{"compound": "PtSSe", "space_group": "P3m1", "system": "Ti substituting for Pt (next to 6 Se), 1 in 8", "method": "HSE06", "calculated widest gap near the Fermi level [eV]": 0.612, "calculated gap between filled and empty levels [eV]": 0.612}
{"compound": "ordered Sn0.125Ge0.25Si0.625", "space_group": "R3m", "system": "Sb replacing Sn (SbSn), 1 out of 4", "method": "PBE", "calculated widest gap near the Fermi level [eV]": 0.211, "calculated gap between filled and empty levels [eV]": 0.000}
{"compound": "rhombohedral LaAlO3", "space_group": "R-3c", "method": "PBE", "calculated widest gap near the Fermi level [eV]": 4.013, "calculated gap between filled and empty levels [eV]": 4.013, "lab value": "band gap = 5.6 eV (perovskite)"}
{"compound": "ordered Sn0.25Si0.75O2", "space_group": "Immm", "system": "neutral O vacancy defect (VO) (site 2 of 3), 48-atom supercell", "method": "r2SCAN+D3(BJ)", "calculated widest gap near the Fermi level [eV]": 3.199, "calculated gap between filled and empty levels [eV]": 3.199}
{"compound": "Ge1 Mg2 O6 Ti1", "space_group": "R3", "system": "neutral O vacancy defect (VO) (site 1 of 2), 40-atom supercell", "method": "r2SCAN", "calculated widest gap near the Fermi level [eV]": 2.486, "calculated gap between filled and empty levels [eV]": 2.486}
{"compound": "Al1 H1 Se2", "space_group": "Pnma", "method": "B3LYP", "calculated widest gap near the Fermi level [eV]": 3.529, "calculated gap between filled and empty levels [eV]": 3.529}
{"compound": "ordered Hf0.75Zr0.25O2", "space_group": "I-42m", "system": "neutral Hf vacancy defect (VHf) (site 1 of 2), 24-atom supercell", "method": "LDA", "calculated widest gap near the Fermi level [eV]": 3.129, "calculated gap between filled and empty levels [eV]": 3.129}
{"compound": "Hg2 O4 S1", "space_group": "P2/c", "system": "neutral O vacancy defect (VO) (site 1 of 2), 28-atom supercell", "method": "HSE06@PBE", "calculated widest gap near the Fermi level [eV]": 3.163, "calculated gap between filled and empty levels [eV]": 3.163}